Computed values

The initial uptake of MoCl5 after the inhibitor aniline (100 Pa; a full layer wherever it stays) on native copper oxide, modeled as Cu2O(100) with 5.6 bridging OH groups per nm², versus amorphous SiO2 with 4.1 OH groups per nm² (P_prec = 10 Pa) was studied in transition-state theory on rev-vdW-DF2//r2SCAN+rVV10 (no better than guessing on published processes) (remark: this method missed its lab check on sticking probabilities; first steps on ideal surfaces, not a film's selectivity; one patch of a glass that a learned potential made; the slab has a lower form; this approach missed its lab check on selectivity; uptake on SiO2 may be too low; uptake on oxidised Cu is rough), where its log10 of the uptake rate on oxidised Cu over that on SiO2 (250 °C) equals -17.3 and its log10 of the uptake rate on oxidised Cu over that on SiO2 (400 °C) equals -13.3.